DFT results

fluorite-type PtSn₂(311) surface, 9.7 Å film | r²SCAN+rVV10 | density of states N(E) averaged over approximately EF ± 0.2 eV 0.394 states/eV per atom
CaIr₂GaSi(100) surface (P4/nmm), 8.2 Å film | r2SCAN | density of states N(E) averaged over approximately EF ± 0.2 eV 0.402 states/eV per atom
HfMn₂P₂ (I4/mmm) | PBEsol | density of states N(E) averaged over approximately EF ± 0.2 eV 0.718 states/eV per atom
Mg₃PtAu₂ (P4/mmm) | HSE06 | density of states N(E) averaged over approximately EF ± 0.2 eV 0.251 states/eV per atom